{"compound": "NiZnAs", "space_group": "F-43m", "method": "r2SCAN meta-GGA", "bulk modulus [GPa]": 115}
{"compound": "ThSn2N", "space_group": "P4/nmm", "method": "r2SCAN+rVV10", "highest plasma frequency of any direction [eV]": 4.53, "difference between the highest and the lowest plasma frequency [eV]": 2.91}
{"compound": "ZnHf2S4", "space_group": "P-4m2", "method": "r2SCAN meta-GGA", "width of the hyperbolic range of photon energy [eV]": 0.00, "chroma C*": 23, "lightness L*": 40, "redness a*": 11, "yellowness b*": -20, "least plasma energy over polarisations [eV]": 1.69}
{"compound": "Y6SbS6", "space_group": "R-3", "system": "(02-21) surface", "method": "r2SCAN meta-GGA", "work function [eV]": 3.03}
{"compound": "Ca4Al3CrSiBO14", "space_group": "P1", "method": "derived from Berry phases under strain for piezoelectricity (r2SCAN+U, with HSE06's ε∞)", "sensing figure of a clamped film [GV/m]": 7.5}
{"compound": "BiMn2O5", "space_group": "Pbam", "method": "r2SCAN+U", "largest atomic moment [μB]": 3.30, "magnetisation [T]": 0.00, "lead of parallel spins over the best other order [meV per magnetic atom]": -3}
{"compound": "AlNb2O6", "space_group": "P42/mnm", "method": "HSE06 hybrid DFT", "calculated band gap [eV]": 1.61}
{"compound": "Rh2H3(12-32)", "space_group": "R-3c", "method": "r2SCAN meta-GGA", "surface energy [J/m2]": 0.91}